RuPb2SbO6 (P4/mmm), pressurized to 4 GPa by GGA-PBE → DOS near E_F (about ±0.2 eV) 0.344 states/eV per atom
Ti2WN3 (P-3m1) by WC → DOS near E_F (about ±0.2 eV) 0.468 states/eV per atom
WTiO4 (P-6m2) by r²SCAN (remark: doubtful) → DOS near E_F (about ±0.2 eV) 0.143 states/eV per atom
FeNi2Zn (Pmmm) by optB88-vdW → DOS near E_F (about ±0.2 eV) 0.679 states/eV per atom, mean Fermi speed 3.600 10⁵ m/s, electron spin polarization in an energy window around E_F -53.15 %, max. atomic spin moment m_s 2.670 μB
CdSnPAs (R3m) by PBE+D3 → DOS near E_F (about ±0.2 eV) 0.239 states/eV per atom, mean Fermi speed 3.593 10⁵ m/s
TaNb2N3 (Immm) by optB88-vdW → DOS near E_F (about ±0.2 eV) 0.468 states/eV per atom
beta-zirconium monosilicide (Cmcm), -2.25% biaxial (010) strain at constant perpendicular cell length by LDA → DOS near E_F (about ±0.2 eV) 0.255 states/eV per atom, strain energy per atom 22.14 meV per atom, average in-plane stress (σ_xx + σ_yy)/2 (tensile > 0) -9.934 GPa
ThCr2Si2-type BaPd2As2 (I4/mmm), +3.6% biaxial (001) strain at constant perpendicular cell length by GGA-PBEsol → DOS near E_F (about ±0.2 eV) 0.460 states/eV per atom, strain energy per atom 28.59 meV per atom, average in-plane stress (σ_xx + σ_yy)/2 (tensile > 0) 5.901 GPa
Mo6IrPt (Pm-3), +2.25% shear strain between [110] and [001] by GGA-PBE → DOS near E_F (about ±0.2 eV) 1.264 states/eV per atom, strain energy per atom 1.276 meV per atom, shear stress τ 1.170 GPa
AgAu3 (Pm-3m), in the unit cell of CuAu3 by GGA-PBEsol (remark: doubtful) → DOS near E_F (about ±0.2 eV) 0.243 states/eV per atom
fluorite-type lutetium dihydride (Fm-3m) by GGA-PBEsol → DOS near E_F (about ±0.2 eV) 0.192 states/eV per atom, mean Fermi speed 7.190 10⁵ m/s
TaMoSe4, 2D sheet by r²SCAN → DOS near E_F (about ±0.2 eV) 0.497 states/eV per atom
rock-salt LaAs (Fm-3m) by WC (remark: doubtful) → DOS near E_F (about ±0.2 eV) 0.109 states/eV per atom
WNb6 (Fmmm), on the lattice of WMo6 by GGA-PBEsol → DOS near E_F (about ±0.2 eV) 1.019 states/eV per atom
Ge3Sn (P63mc) by GGA-PBEsol (remark: doubtful) → DOS near E_F (about ±0.2 eV) 0.059 states/eV per atom
ordered NiGe0.25Si0.75 (Pm) by GGA-PBEsol → DOS near E_F (about ±0.2 eV) 0.255 states/eV per atom
zinc tin arsenide (R3m) by GGA-PBEsol → DOS near E_F (about ±0.2 eV) 0.073 states/eV per atom, shear modulus (VRH average) 28.01 GPa, isotropic Young's modulus in the Voigt–Reuss–Hill (VRH) scheme 72.53 GPa, ΔE relative to I-42d 33.24 meV per atom, Poisson's ratio (Voigt–Reuss–Hill average) 0.295, speed of sound (longitudinal, polycrystalline) 4.168 km s⁻¹ [experiment: ZnSnAs2 (I-42d): Young's modulus = 97.7 GPa]
L12 Ni3Fe, +2% isotropic strain within the (001) plane by rev-vdW-DF2 → DOS near E_F (about ±0.2 eV) 0.809 states/eV per atom, electron spin polarization in an energy window around E_F -61.76 %, max. atomic spin moment m_s 2.849 μB, strain energy per atom 6.729 meV per atom, average in-plane stress (σ_xx + σ_yy)/2 (tensile > 0) 4.624 GPa [experiment: unstrained Ni3Fe (Pm-3m): ordered moment = 3 μB (for Fe, ordered alloy, approximate value, neutron scattering)]
NiFe (Pm-3m), pressurized to 7.5 GPa by GGA-PBE → DOS near E_F (about ±0.2 eV) 1.526 states/eV per atom, electron spin polarization in an energy window around E_F -81.19 %, max. atomic spin moment m_s 2.725 μB [experiment: Fe0.5Ni0.5 (alloy, Fm-3m) at ambient pressure: ordered moment = 2.54 μB (single crystal, for Fe, 300 K, disordered, neutron scattering)]
TaMo5 (P2/m) by GGA-PBE → DOS near E_F (about ±0.2 eV) 0.498 states/eV per atom
B2 VRu (Pm-3m), +1% isotropic strain within the (001) plane by r²SCAN → DOS near E_F (about ±0.2 eV) 1.537 states/eV per atom, mean Fermi speed 3.109 10⁵ m/s, strain energy per atom 2.527 meV per atom, average in-plane stress (σ_xx + σ_yy)/2 (tensile > 0) 2.997 GPa
TiW4 (Fmmm), +1.6% isotropic strain within the (001) plane by MS2 → DOS near E_F (about ±0.2 eV) 0.676 states/eV per atom
ZrMoS4 (P-6m2), +1% biaxial strain in the (0001) plane by rev-vdW-DF2 (remark: doubtful) → DOS near E_F (about ±0.2 eV) 0.179 states/eV per atom
KMo2AgC2 (P-6m2), -1.5% uniaxial strain parallel to [0001] by GGA-PBE → DOS near E_F (about ±0.2 eV) 0.607 states/eV per atom, strain energy per atom 2.180 meV per atom, stress along the uniaxial loading direction (positive for tension) -2.609 GPa